- tetragonal Mn2IrCo2PtAl2 (P-4m2), Ru(Ir) center, 1 in 4: r²SCAN (remark: doubtful: it includes the strain energy of another functional's geometry) substitution energy 1.00 eV
- orthorhombic Ta4VSi (Amm2): PBEsol density of states within about 0.4 eV of the Fermi level 0.919 states/eV per atom, energy of mixing from V5Si and Ta5Si in the Cmmm structure 23.6 meV/atom